Computed values

| Compound | Symmetry | Method | Result | experimental value |
|---|---|---|---|---|
| α-divanadium carbide | - | r2SCAN+rVV10 | cohesive energy 6.44 eV per atom | - |
| HfRh$_{3}$ | No. 221 | r2SCAN+rVV10 | lattice constant a 3.902 Å | a = 3.916 Å (Cu3Au type) |